First-principles data

Crystal, Symmetry, Functional, Result
Br8Mn3Sn, "R-3m, No. 166", r2SCAN+U+rVV10, energy above hull 33 meV/atom; density 4.43 g/cm³; formation energy with spin-orbit coupling -1.113 eV/atom
Hf6Co16Ge7, Fm-3m, DFT (r2SCAN), "electrons per atom (filled shells, Hf 5d) 3.1; band centre from the Fermi level (filled shells, Hf 5d) -2.50 eV; electrons per atom (filled shells, Co 3d) 7.9; band centre from the Fermi level (filled shells, Co 3d) -2.17 eV; electrons per atom (filled shells, Ge 4s) 1.3; band centre from the Fermi level (filled shells, Ge 4s) -10.19 eV"
F6Fe3O6Sb4, "R3m, No. 160", DFT (r2SCAN), Neel temperature 100 K; mean field temperature 160 K; Curie Weiss temperature -171 K; magnon bandwidth 22 meV; fastest magnon speed 7.8 km/s
TlTiSbO6, P312, DFT (r2SCAN), calculated band gap 2.03 eV
Ba2Ca2FSb2, "I4/mmm, No. 139", r2SCAN+rVV10, mean Bader charge (Ba) 1.10 e; mean Bader charge (Ca) 1.41 e; mean Bader charge (Sb) -2.06 e; mean Bader charge (F) -0.91 e
La8Sn3Te4S, R-3m, r2SCAN+rVV10, volume 33.6 Å³/atom
C8H4BrNO3, "Pna2_1, No. 33", r2SCAN+SOC, valence spin splitting 14 meV; conduction spin splitting 0.00 meV
BaCr2FeO8, "P-1, No. 2", r2SCAN+U, "electrons per atom (filled shells, O 2p) 4.8; band centre from the valence band top (filled shells, O 2p) -4.08 eV"
In2NiYb, "Cmcm, No. 63", DFT (r2SCAN), colour CIELAB (L*) 78; colour CIELAB (a*) -3; colour CIELAB (b*) 1; colour CIELAB (C*) 3
BBiGa2O6, "C2/c, No. 15", r2SCAN shifted to the HSE06 gap+SOC, refractive index at 589 nm (nearly perpendicular to the bc plane) 2.03; refractive index at 589 nm (along b) 2.09; refractive index at 589 nm (at 3° from c) 2.13
In12Mg5Sn2, "C2/m, No. 12", DFT (r2SCAN), plasma frequency 5.57 eV; rms Fermi velocity 8.85 ×10⁵ m/s; resistivity times mean free path 14.9 ×10⁻¹⁶ Ω m²; lowest plasma frequency 5.29 eV; highest plasma frequency 5.97 eV; resistivity times mean free path along best axis 13.3 ×10⁻¹⁶ Ω m²
Bi2EuIO4, "P4/mmm, No. 123", DFT (r2SCAN), mean Bader charge (Eu) 2.12 e; mean Bader charge (Bi) 1.83 e; mean Bader charge (O) -1.28 e; mean Bader charge (I) -0.64 e
Ba3HfMn2O9, "P6_3/mmc, No. 194", r2SCAN+U shifted to the HSE06 gap, refractive index at 589 nm (across c) 2.25; refractive index at 589 nm (along c) 2.33
BaNpS4Tl, "I4mm, No. 107", r2SCAN+rVV10, electron density of states mass 7.6 m_e; effective density of conduction states at 300 K 5.3e+20 per cm³; distance to the next conduction band of its spin 0.06 eV; hole mass 4.3 m_e; hole density of states mass 4.8 m_e; effective density of valence states at 300 K 2.6e+20 per cm³
hexagonal potassium hexafluoromanganate, -, r2SCAN+U, electron mass (in the ab plane) 6.2 m_e
C11H18O3S2, "P2_1, No. 4", r2SCAN+rVV10, energy above hull 157 meV/atom; cohesive energy 4.40 eV/atom; density 1.47 g/cm³